Calculated properties

sphalerite ZnTe, Al–H defect pair (Al_Zn–H_i), most stable geometry for each charge state by hybrid DFT (HSE06) (remark: the pair may not be bound; it may have changed its form; not checked against measurements) → ΔEf at -2% biaxial strain in the (001) plane, lowest-energy defect orientation, q = +2, EF = E_VBM 246 meV